Crystal & Symmetry & Case & Method & Average volume per atom [Å³ per atom] \\
\hline
hexagonal KPb$_2$PCl$_2$ & No. 187 & P = 4 GPa & PET-MAD-S 1.6 (machine-learned potential) & 26.2 \\